| Compound | Space group | Case | Method | Mean NN distance [Å] | Thickness between the outermost atoms [Å] | avg. interlayer spacing [Å] |
|---|---|---|---|---|---|---|
| ZnTiSb2 | R3m | sheet, 2 layers | PBE+D3(BJ) | 2.649 | 10.44 | 6.667 |